Simulation summary

Q: What does r2SCAN+U, with Ce³⁺ and U = 5 eV give for CePd2Ga3 (P6/mmm, #191) (U: 5, valence: 3)?
A: The position of the highest filled 4f level by r2SCAN+U is -2.9 eV and the position of the lowest empty 4f level by r2SCAN+U is 3.0 eV.